Simulation summary

crystal, symmetry, case, theory, remark, surface energy γ [J m⁻²]
ErH3O3, P63/m, "(0001) surface, 5.2 Å film", r²SCAN, "not the ground state; doubtful: the run may have ended in a false, metastable or unconverged electronic or spin state", 0.85